Computed values

r2SCAN+D3(BJ)-ATM gives the neutral C vacancy (site 5 of 7) in triclinic Hf3Ta4C7 (No. 1) (42 atoms per supercell) a near-Fermi-level density of states (DOS, window half-width ≈ 0.4 eV) of 0.253 states/eV per atom.
HSE gives trigonal Cd3ZnS3Te(11-20) surface (No. 156) (slab thickness = 4.1 Å) an electron affinity of 3.2 eV.
r2SCAN+SOC gives monoclinic Ba2CaPt7B2 (No. 12) a near-Fermi-level density of states (DOS, window half-width ≈ 0.4 eV) of 0.236 states/eV per atom.
AM05 gives the (10-10) surface of SrNiCu2Ga4 (R-3m) (4.7 Å film) (remark: doubtful) a near-Fermi-level density of states (DOS, window half-width ≈ 0.2 eV) of 0.397 states/eV per atom.
HSE predicts that rhombohedral RuCuZn2(11-20) surface (No. 166) (slab thickness = 13.4 Å) has a WF of 4.0 eV.
HSE gives fluorite-type PtSn2 a near-Fermi-level density of states (DOS, window half-width ≈ 0.4 eV) of 0.291 states/eV per atom.
r²SCAN gives trigonal PdAuSb2(10-10) surface (No. 164) (slab thickness = 3.7 Å) a WF of 5.0 eV.
GGA-PBEsol predicts that rhombohedral Ag4Sn2Se5 (No. 166) has a mean atomic volume of 24 A^3/atom.
LDA gives hexagonal Sr2Zn2GeSn(11-20) surface (No. 187) (slab thickness = 8.9 Å) an electron affinity of 3.5 eV.
r2SCAN+rVV10 predicts that Mg2GaGe (P21/m) has a near-Fermi-level density of states (DOS, window half-width ≈ 0.4 eV) of 0.208 states/eV per atom.
r²SCAN gives rhombohedral AuIn4Sb (No. 166) a lattice parameter along the a axis of 4.652 Å, a lattice parameter c of 26.29 Å, a calculated density of 7.867 g/cm³, an average nearest-neighbor distance ⟨dNN⟩ of 2.888 Å and a shortest interatomic distance d_min of 2.847 Å.
GGA-PBEsol predicts that tetragonal Au2Cu(0 0 1) surface (No. 139) (slab thickness = 11.0 Å) has a near-Fermi-level density of states (DOS, window half-width ≈ 0.2 eV) of 0.264 states/eV per atom.